With DFT-PBEsol, we obtain for the (110) facet of β-brass (CuZn) (Pm$\bar{3}$m, cubic) (12.3 Å film) an E$_{surf}$ of 1.4 J/m².

With DFT-PBE, we obtain for the (10$\bar{1}$0) facet of wurtzite InP (P6$_{3}$mc, hexagonal) (7.1 Å film) (remark: doubtful: it includes the strain energy of another functional's geometry) an E$_{surf}$ of 0.5 J/m². Measurements on InP (F-43m) find a surface energy of 0.86 J/m² (single crystal, (110) face, indentation bend fracture).

With DFT (LDA), we obtain for the (100) facet of MoGeSi (Pmn2$_{1}$, orthorhombic) (8.4 Å film) an E$_{surf}$ of 2.4 J/m².

With PBE+U, we obtain for the (11$\bar{2}$0) facet of PtCoO$_{2}$ (R$\bar{3}$m, rhombohedral) (8.4 Å film) (remark: doubtful: it includes the strain energy of another functional's geometry) an E$_{surf}$ of 1.7 J/m².

With MACE-MPA-0 (machine-learned potential), we obtain for the (11$\bar{2}$0) facet of BaTiNi$_{2}$Sb$_{2}$ (R3m, rhombohedral) (6.4 Å film) an E$_{surf}$ of 0.9 J/m².

Calculations on the (001) facet of rutile HfO$_{2}$ (P4$_{2}$/mnm, tetragonal) (8.0 Å film) with DFT (LDA) (remark: doubtful: it includes the strain energy of another functional's geometry) yield an E$_{surf}$ of 2.4 J/m².

Calculations on the (11$\bar{2}$0) facet of Ti$_{2}$Co$_{2}$NiSi$_{4}$ (P3m1, trigonal) (3.7 Å film) with SevenNet-l3i5 (machine-learned potential) yield an E$_{surf}$ of 1.7 J/m².

Calculations on the (100) facet of VNbO$_{4}$ (I$\bar{4}$m2, tetragonal) (5.8 Å film) with DFT-PBE (remark: doubtful: it includes the strain energy of another functional's geometry) yield an E$_{surf}$ of 0.7 J/m².

With SevenNet-0 (machine-learned potential), we obtain for the (100) facet of Ti$_{3}$Nb (I4/mmm, tetragonal) (6.0 Å film) an E$_{surf}$ of 1.8 J/m².

Calculations on the (11$\bar{2}$0) facet of GaAlBi$_{2}$ (P3m1, trigonal) (6.7 Å film) with SevenNet-l3i5 (machine-learned potential) yield an E$_{surf}$ of 0.3 J/m².

With WC, we obtain for the (11-20) surface of MnBi (P63/mmc) (4.2 Å film) an E$_{surf}$ of 0.8 J/m².

With DFT (r2SCAN), we obtain for the (010) facet of AgCuAl (Imm2, orthorhombic) (6.3 Å film) (remark: doubtful: it includes the strain energy of another functional's geometry) an E$_{surf}$ of 1.4 J/m².